{"compound": "amorphous SiO2 on an amorphous InGaZnO4 substrate", "system": "O atom (bonded to 1 H at 0.98 Å, 1 Ga at 1.85 Å and 1 In at 2.29 Å; bonded to the added H; 2.0 Å into the amorphous InGaZnO4 from the interface) at an O vacancy with added H (charge +3; 1.2 Å into the amorphous InGaZnO4 from the interface) in a stack", "method": "PBEsol ΔSCF on HSE06 geometries", "remark": "atoms' shifts narrowly missed their lab check; one small model of the interface; includes a wider rearrangement of the stack; atoms move off their sites; the passivant doesn't stay bonded at the defect", "core-level O 1s binding-energy shift (relative to the mean line inside the amorphous InGaZnO4 without the defect) [eV]": 1.55, "initial-state part of the O 1s shift (relative to the mean line inside the amorphous InGaZnO4 without the defect) [eV]": 0.69, "final-state (screening) part of the O 1s shift (relative to the mean line inside the amorphous InGaZnO4 without the defect) [eV]": 0.86}
{"compound": "isolated neutral He–Li atom pair", "system": "most stable electronic state found, E = 0 for the dissociated atoms", "method": "scalar-relativistic CCSD(T)", "remark": "not checked against measurements", "interaction energy (0.6 Å apart) [eV]": 22.71, "interaction energy (0.7 Å apart) [eV]": 14.00, "interaction energy (0.8 Å apart) [eV]": 8.661, "interaction energy (0.9 Å apart) [eV]": 5.385, "interaction energy (1 Å apart) [eV]": 3.382, "interaction energy (1.1 Å apart) [eV]": 2.162}
{"compound": "4H-carborundum", "space_group": "No. 186", "system": "N_i, 4H polytype, charge 0, spin 1/2, about Cs symmetry, nucleus: Si with 4 C at 1.85 to 1.89 Å, 4.4 Å from the atom with the most spin, mean of 2 alike", "method": "r2SCAN on HSE06 geometries", "net spin on the atom (in its Voronoi cell) [electrons]": 0.008}
{"compound": "gas-phase reaction Fe(cod)(CO)3 → Fe(cod)(CO)2 + CO", "system": "cod: 1,5-cyclooctadiene", "method": "PBE0-D3(BJ)", "remark": "this method missed its lab check", "bond dissociation enthalpy at 298 K [kJ/mol]": 120.5, "reaction entropy at 298 K and 1 bar [J/(mol K)]": 171}
{"compound": "bare Mo(110)", "system": "one impact of a neutral 25 eV Ar atom, incident along the normal, on a line that passes 0.87 Å from Mo at the top and 0.84 Å from Mo 2.1 Å below the top, slab at 0 K, at the moment of the greatest force on the projectile", "method": "RPBE on r2SCAN geometries", "remark": "not checked against measurements; one trajectory, not a mean", "potential energy (relative to the slab at rest and the projectile far away) [eV]": 15.34}
{"compound": "hydrolytic splitting of the silicon–oxygen bond of Si(OH)3-OH with water as solvent", "system": "model with 3 extra explicit waters, reacting associatively in pure water", "method": "ωB97M-V/C-PCM//B3LYP-D4", "remark": "this method missed its lab check; in ωB97M-V/SMD it lies below a neighboring minimum, so is no barrier from that side", "Gibbs energy of the first transition state relative to the separated reactants (Si-O forms, 25 °C) [kJ/mol]": 55.2, "Gibbs energy of the second transition state relative to the separated reactants (2 H transfers, 25 °C) [kJ/mol]": 97.8, "Gibbs energy of the third transition state relative to the separated reactants (2 H transfers, 25 °C) [kJ/mol]": 97.9}
{"compound": "monoclinic zirconium(IV) oxide", "system": "Ce_Zr", "method": "DD-RSH-CAM", "distance from the Ce atom to its nearest neighbour, O (charge +2) [Å]": 2.13, "displacement of the Ce atom from the lattice site (charge +2) [Å]": 0.22, "distance from the Ce atom to its nearest neighbour, O (charge 0) [Å]": 2.13, "displacement of the Ce atom from the lattice site (charge 0) [Å]": 0.05, "distance from the Ce atom to its nearest neighbour, O (charge -1) [Å]": 2.24, "displacement of the Ce atom from the lattice site (charge -1) [Å]": 0.10}
{"compound": "electron-impact dissociative attachment of CF3COF gas forming CF2CFO and F⁻", "system": "parent molecule: trifluoroacetyl fluoride", "method": "CCSD(T)//ωB97X-D3(BJ)", "remark": "not checked against measurements", "thermochemical threshold energy at 0 K [eV]": 1.69}
{"compound": "tungsten hemicarbide (W2C)", "space_group": "No. 162", "system": "Co_C, lowest-energy inequivalent site", "method": "optB86b-vdW on r2SCAN geometries", "remark": "not checked against measurements", "solution energy (against bulk Co and diamond) [eV]": 3.31}
{"compound": "InGaZnO4 (amorphous, low density, 5.53 g/cm³)", "system": "In atom (neighbours O at 2.04, 2.15, 2.22 and 2.35 Å; H at 1.72 Å; nearest metal Ga at 3.29 Å; 1.72 Å from the defect) at interstitial H (charge -1; as H on metal; nearest metals In at 1.7 Å, Zn at 2.7 Å, In at 2.7 Å, Zn at 3.9 Å and Ga at 3.9 Å)", "method": "r²SCAN", "remark": "not checked against measurements; a learned potential made the glass; usually not the lowest form at this charge; includes a lasting rearrangement of the glass; without the cell's charged background, about 0.2 eV higher per unit of positive charge; with the core hole its sign may differ", "initial-state In 1s binding-energy shift (relative to its element's mean in the defect-free film) [eV]": 0.08, "initial-state In 1s binding-energy shift (relative to the same atom without the defect) [eV]": -0.07}
{"compound": "polar orthorhombic (Pca21) Hf0.5Zr0.5O2 with Sr on 3.12% of the cation sites and compensating vacancies on 1.56% of the O sites", "system": "(111) film at +1% biaxial strain, one quasi-random Zr16Hf15SrO63 cell", "method": "r2SCAN+rVV10", "effective coordination number of Sr": 6.3, "mean bond length of Sr [Å]": 2.449, "effective coordination number of Hf": 6.7, "mean bond length of Hf [Å]": 2.134, "effective coordination number of Zr": 6.6, "mean bond length of Zr [Å]": 2.148}
{"compound": "gas-phase ligand exchange between Ga(C2H5)3 and SiH2Cl2 to form Ga(C2H5)2Cl and SiH2ClCH2CH3", "method": "ωB97X-D3(BJ)", "reaction entropy at 298 K and 1 bar [J/(mol K)]": 9.8, "zero-point contribution to the reaction enthalpy [kJ/mol]": 3.7}
{"compound": "elemental rhodium (Rh)", "space_group": "No. 225", "system": "F_i, preferred site, F with 4 Rh nearest neighbors, HF as F source and H2 as by-product", "method": "RPBE on rescaled r2SCAN geometries", "remark": "not checked against measurements", "solution energy (without zero-point energy) [eV]": 5.50, "solution energy (with zero-point energy from r2SCAN) [eV]": 5.48}
{"compound": "monolayer of MoS2", "system": "one impact of a neutral 5 eV Cl atom, incident along the normal, aimed at a point 0.1 Å from the highest Mo atom, on a line that passes 1.77 Å from S at the top and 1.80 Å from S at the top, slab at 0 K, depths below the host's highest atom, negative above it", "method": "r2SCAN molecular dynamics", "remark": "one trajectory, not a mean", "kinetic energy of the projectile (at 97.5 fs) [eV]": 1.93, "kinetic energy of the projectile (at 116.5 fs) [eV]": 2.01, "kinetic energy of the projectile (at 136 fs) [eV]": 1.80, "kinetic energy of the projectile (at 156.6 fs) [eV]": 1.64}
{"compound": "hcp rhenium", "method": "LAK", "remark": "not checked against measurements; the lattice has imaginary phonons at 295 K in one or more functionals", "ballistic conductance per area (across the (0001) plane) [×10¹⁵ S/m²]": 1.46, "ballistic conductance per area (across the (10-10) plane) [×10¹⁵ S/m²]": 1.02, "ballistic conductance per area (across the (11-20) plane) [×10¹⁵ S/m²]": 1.02, "ballistic conductance per area (across the (10-11) plane) [×10¹⁵ S/m²]": 1.13, "ballistic conductance per area (mean over all planes) [×10¹⁵ S/m²]": 1.17}
{"compound": "SiH4/β-Mo2N(001) (clean surface)", "system": "molecularly adsorbed at 0.69 per nm²", "method": "r2SCAN+rVV10", "remark": "the surface is metastable, as it has a lower form; at best metastable, as a reacted form is lower in r2SCAN+rVV10", "deformation energy of the surface [eV]": 0.32, "deformation energy of the adsorbate [eV]": 2.33, "interaction energy of the deformed adsorbate and surface [eV]": -3.86, "nonlocal dispersion term of the adsorption energy [eV]": -0.29, "zero-point energy change on adsorption [eV]": 0.03, "highest harmonic wavenumber of the adsorbate [cm-1]": 2195}